B3LYP-D4/C-PCM with 12 explicit outer waters predicts that [VO2(H2O)4]⁺ in aqueous solution (singlet octahedral complex) has a mean bond length from V to oxo of 1.616 Å, a mean bond length from V to water of 2.138 Å, a mean number of hydrogen bonds donated to the outer waters of 8 and a mean number of hydrogen bonds accepted from the outer waters of 3.7.